First-principles data

1. clean Ru(0001), surface Ru atom (bonded to 9 Ru, and to O of the adsorbate; level with the adsorbate-free surface's top heavy atom) beside intact adsorbed MeOH, θ = 0.99 nm⁻²: r2SCAN+rVV10 min. Ru-Ru bond distance 2.60 Å, longest Ru–Ru bond 2.73 Å, bond length between surface Ru and adsorbate O 2.24 Å
2. one added water molecule (whole or as two hydroxyls) in amorphous InGaZnO4 (cooled at 3 K/ps), at a site beside a void where it rests at charge 0 as two hydroxyls, with O bonded to Zn at 1.94 Å, Zn at 2.10 Å, In at 2.24 Å, and O bonded to Zn at 2.13 Å, In at 2.23 Å, In at 2.26 Å, Fermi level at the conduction band minimum, against water vapour: r²SCAN (remark: a learned potential made the glass; not checked against measurements, and a related check on crystals missed; without dispersion; one site in one model) E^f (q = 0) -1.04 eV